Computed values

With HISS, we obtain for the (010) surface of SrCaO4 [C2/m] (4.7 Å film) (remark: doubtful: it includes the strain energy of another functional's geometry) a specific surface energy of 0.66 J/m². With optB88-vdW, we obtain for Sc3Mo4(101) surface [I4/mmm, no. 139] (9.4 Å thick film) (remark: doubtful: it includes the strain energy of another functional's geometry) a specific surface energy of 2.33 J/m². With PBEsol, we obtain for Co5InAl4(110) surface [P4/mmm, no. 123] (4.0 Å thick film) a specific surface energy of 2.18 J/m². Calculations on LaY2In6(10-10) surface [P6/mmm, no. 191] (22.1 Å thick film) with MS-PBEl (remark: doubtful: it includes the strain energy of another functional's geometry) yield a specific surface energy of 0.69 J/m². Calculations on Ba2NiN2(001) surface [I4/mmm, no. 139] (12.6 Å thick film) with r2SCAN yield a specific surface energy of 0.56 J/m². Calculations on RbAu2PSe4(010) surface [I222, no. 23] (12.0 Å thick film) with PBEsol yield a specific surface energy of 0.11 J/m². With rev-vdW-DF2, we obtain for B1 ThC(001) surface (5.3 Å thick film) (remark: doubtful: it includes the strain energy of another functional's geometry) a specific surface energy of 1.01 J/m². Calculations on Mn5Fe2(001) surface [C2/c, no. 15] (6.2 Å thick film) with PBEsol (remark: doubtful) yield a specific surface energy of 3.66 J/m². Calculations on LuPd2Si(100) surface [Pnma, no. 62] (3.6 Å thick film) with r2SCAN yield a specific surface energy of 1.69 J/m². With r2SCAN, we obtain for Sc2HfZn6(10-10) surface [P6/mmm, no. 191] (12.9 Å thick film) a specific surface energy of 1.66 J/m². With r2SCAN, we obtain for the (110) surface of NaLiZnSe2 [C2/m] (3.8 Å film) a specific surface energy of 0.35 J/m². Calculations on Au5CuSn6(10-10) surface [P-31m, no. 162] (19.3 Å thick film) with SevenNet-0 (machine-learned potential) yield a specific surface energy of 0.35 J/m². Calculations on Ni3Si4(11-20) surface [R-3m, no. 166] (9.0 Å thick film) with OFR2 (remark: doubtful: it includes the strain energy of another functional's geometry) yield a specific surface energy of 1.76 J/m². With LDA, we obtain for Nb6WMo5(001) surface [Immm, no. 71] (20.3 Å thick film) (remark: doubtful: it includes the strain energy of another functional's geometry) a specific surface energy of 3.07 J/m². With vdW-DF-cx, we obtain for RhNbO4(001) surface [P2/c, no. 13] (12.8 Å thick film) (remark: doubtful: it includes the strain energy of another functional's geometry) a specific surface energy of 1.81 J/m². Calculations on MoSi2-type Ti2Pd(101) surface (14.7 Å thick film) with r²SCAN+SOC (remark: doubtful: it includes the strain energy of another functional's geometry) yield a specific surface energy of 2.21 J/m². With LDA, we obtain for LuCo2Ge2(100) surface [I4/mmm, no. 139] (3.9 Å thick film) (remark: doubtful: it includes the strain energy of another functional's geometry) a specific surface energy of 1.90 J/m². Calculations on Ga4BP5(11-20) surface [R3m, no. 160] (7.4 Å thick film) with optB86b-vdW (remark: doubtful: it includes the strain energy of another functional's geometry) yield a specific surface energy of 0.82 J/m². Calculations on the (100) surface of Li2ZnSiS4 [I-4] (5.5 Å film) with HISS (remark: doubtful: it includes the strain energy of another functional's geometry) yield a specific surface energy of 0.57 J/m². With LDA, we obtain for BaSrSi(110) surface [F-43m, no. 216] (8.2 Å thick film) a specific surface energy of 0.71 J/m². With SCAN+rVV10, we obtain for VCrRuGa(110) surface [F-43m, no. 216] (8.4 Å thick film) (remark: doubtful: it includes the strain energy of another functional's geometry) a specific surface energy of 2.48 J/m². With r²SCAN+D3(BJ), we obtain for Cd3Hg2S4Se(100) surface [I-4m2, no. 119] (4.2 Å thick film) (remark: doubtful: it includes the strain energy of another functional's geometry) a specific surface energy of 0.40 J/m². With PBEsol, we obtain for the (100) surface of AgIn2AsSe2 [I-4m2] (6.4 Å film) a specific surface energy of 0.48 J/m². With SevenNet-l3i5 (machine-learned potential), we obtain for MgBe2P2(10-11) surface [P-3m1, no. 164] (14.0 Å thick film) a specific surface energy of 0.57 J/m². Calculations on Nb2Mo3(11-20) surface [R-3m, no. 166] (9.0 Å thick film) with r2SCAN yield a specific surface energy of 2.77 J/m². With HISS, we obtain for BaCuBi(110) surface [I4_1md, no. 109] (5.0 Å thick film) (remark: doubtful: it includes the strain energy of another functional's geometry) a specific surface energy of 0.52 J/m². With MS2, we obtain for PbS2(001) surface [Pnnm, no. 58] (10.9 Å thick film) (remark: doubtful: it includes the strain energy of another functional's geometry) a specific surface energy of 0.32 J/m². Calculations on the (100) surface of OsTe2 [Pnnm] (10.5 Å film) with PET-MAD-S 1.6 (machine-learned potential) yield a specific surface energy of 1.60 J/m². With HISS, we obtain for YPt4Ge(001) surface [Pmma, no. 51] (6.8 Å thick film) (remark: doubtful: it includes the strain energy of another functional's geometry) a specific surface energy of 1.05 J/m². With r²SCAN+SOC, we obtain for BaNiGe(100) surface [Pnma, no. 62] (11.7 Å thick film) a specific surface energy of 0.75 J/m². With HSE06, we obtain for ScGeTe(100) surface [P4/nmm, no. 129] (13.4 Å thick film) (remark: doubtful: it includes the strain energy of another functional's geometry) a specific surface energy of 0.98 J/m². Calculations on AgSbSe3(100) surface [C2/m, no. 12] (20.4 Å thick film) with PBEsol yield a specific surface energy of 0.24 J/m².